Task: estimate the r2SCAN molecular dynamics result for the recoil ejection of Cl from the surface of p(2×2)-reconstructed Si(100) slab (initially adsorbate-free, tilted dimers) with HCl added at an areal density of 5.1 nm⁻² (kick along the outward normal to the Cl atom, which has 1 Cl-Si bond to the surface and is outermost, 1.18 nm² cell at 0 K, one trajectory after a recoil of 5.14 eV).
Answer: mag. moment on the Cl (atomic spheres, 10.11 fs) 0.00 μB, mag. moment on the Cl (atomic spheres, 22.4 fs) 0.00 μB, mag. moment on the Cl (atomic spheres, 35.6 fs) 0.00 μB, mag. moment on the Cl (atomic spheres, 55.4 fs) 0.36 μB and mag. moment on the Cl (atomic spheres, 79.6 fs) 0.46 μB